Calculated properties

Li$_{14}$Mn$_{2}$O$_{9}$ (P$\bar{3}$) ((0001)-plane biaxial strain: +2%) was studied in HISS, where its calculated band gap equals 4.79 eV.
TiPtNiHg (I$\bar{4}$m2) was studied in GGA-PBEsol, where its energy of formation equals -0.40 eV/atom.